Simulation summary

## HfPt$_{2}$Au [P4/mmm]
DFT (r2SCAN) results
density of states N(E) averaged over approximately E$_{F}$ ± 0.2 eV: 0.878 states/eV per atom
avg. Fermi velocity v$_{F}$: 2.536 10⁵ m/s
directionally averaged bare plasma frequency: 3.471 eV
free-carrier plasma energy in the ab plane: 2.930 eV
Drude plasma frequency for light polarized along c: 4.356 eV
direction-averaged ρλ: 13.61 10⁻¹⁶ Ω m²

## BaMg$_{2}$Zn$_{2}$ [C2/m]
LAK results
density of states N(E) averaged over approximately E$_{F}$ ± 0.2 eV: 0.650 states/eV per atom

## SrCd$_{2}$O$_{3}$ [Cmmm]
WC results
density of states N(E) averaged over approximately E$_{F}$ ± 0.2 eV: 0.147 states/eV per atom

## Ag$_{9}$Li [P4/mmm]
AM05 results
remark: doubtful
density of states N(E) averaged over approximately E$_{F}$ ± 0.2 eV: 0.258 states/eV per atom

## ordered HgSe$_{0.5}$Te$_{0.5}$ [Pmmn], on the lattice of Sn2SeTe
SOGGA11 results
remark: doubtful
density of states N(E) averaged over approximately E$_{F}$ ± 0.2 eV: 0.496 states/eV per atom

## CoNiZn$_{2}$ [P4/mmm]
DFT (PBEsol) results
density of states N(E) averaged over approximately E$_{F}$ ± 0.2 eV: 0.944 states/eV per atom
avg. Fermi velocity v$_{F}$: 2.783 10⁵ m/s
spin polarization near the Fermi level: -63.00 %
maximum spin magnetic moment on a single atom: 1.045 μ_B

## RaCd$_{2}$Bi$_{2}$ [P$\bar{3}$m1]
hybrid DFT (HSE06) results
density of states N(E) averaged over approximately E$_{F}$ ± 0.2 eV: 0.049 states/eV per atom

## NbWTi2Si4 [Pmm2]
DFT (PBEsol) results
density of states N(E) averaged over approximately E$_{F}$ ± 0.2 eV: 0.519 states/eV per atom

## CsCl-type RhAl, +1% biaxial strain in the (111) plane
DFT (PBEsol) results
density of states N(E) averaged over approximately E$_{F}$ ± 0.2 eV: 0.305 states/eV per atom
avg. Fermi velocity v$_{F}$: 5.271 10⁵ m/s
E(ε) − E(0): 3.249 meV per atom
half-trace of the in-plane stress tensor (compression negative): 3.901 GPa

## VMoSe$_{2}$Te$_{2}$ [P$\bar{6}$m2]
rVV10 results
density of states N(E) averaged over approximately E$_{F}$ ± 0.2 eV: 0.258 states/eV per atom
spin polarization near the Fermi level: -3.46 %
modulus of rigidity (Hill average): 20.67 GPa
Young's modulus E in the Hill approximation: 52.79 GPa
elastic stiffness coefficient c$_{11}$: 100.1 GPa
elastic stiffness coefficient c$_{12}$: 39.79 GPa

## YHfZr$_{2}$N [P4/mmm]
hybrid DFT (HSE06) results
density of states N(E) averaged over approximately E$_{F}$ ± 0.2 eV: 0.807 states/eV per atom

## La3Te2S [P-3m1], at 6 GPa
SCAN+rVV10 results
density of states N(E) averaged over approximately E$_{F}$ ± 0.2 eV: 0.591 states/eV per atom